Calculated properties

Cu2SnTe3 (Imm2) (+1.6% biaxial strain in the (001) plane) was studied in r2SCAN-L, where its density of electronic states g(E) within roughly 0.2 eV on either side of the Fermi level equals 0.120 states/eV per atom.

LaYCN2O2 (P3m1, No. 156) was studied in vdW-DF-cx, where its average volume per atom equals 15.2 Å3/atom.